Simulation summary

Hf0.5Zr0.5O2 (polar orthorhombic, No. 29) doped with Ga and Ta on 3.12% and 3.12% of the cation sites respectively, fully relaxed, single Hf15Zr15GaTaO64 SQS | r²SCAN (remark: not checked against measurements) | lattice constant a 5.269 Å | lattice constant b 5.038 Å | lattice constant c 5.070 Å
polar orthorhombic (space group No. 29) ZrO2 co-substituted with Al (6.25% of cation sites) and Ge (3.12% of cation sites) plus compensating O-site vacancies (1.56% of O sites), fully relaxed, single Zr29Al2GeO63 SQS | HSE (remark: not checked against measurements; the polar phase is strongly distorted) | lattice constant a 5.271 Å | lattice constant b 5.018 Å | lattice constant c 5.063 Å